F/AlN(0001) at θ = 0.75 F per surface Al, surface Al atom (bonded to 3 N, and to O of the adsorbate; 1.8 Å below the adsorbate-free surface's top heavy atom; Al-N 1.88 to 1.89 Å, Al-adsorbate O 1.77 Å) beside intact adsorbed acetylacetone (enol), θ = 1.00 nm⁻² | r²SCAN ΔSCF on r²SCAN+rVV10 geometries (remark: its lab check passed, but had no case like this; the slab has an unscreened polarization field; the slab's own field lowers the top's lines by roughly 0.55 eV against the substrate's; its calibration, in a metal, may not carry over; a bond of the surface opens) | BE(Al 2p3/2) relative to E_vac of the surface prior to adsorption (single-line experimental calibration): 80.04 eV